Calculated properties

monoclinic P21/c ZrO₂, epitaxially strained to the (111) plane of the polar phase at +1% biaxial strain, in its own lowest-energy orientation / r2SCAN+rVV10 / Born effective charge Z* of Zr (average): 5.32 e / Born effective charge Z* of O (average): -2.66 e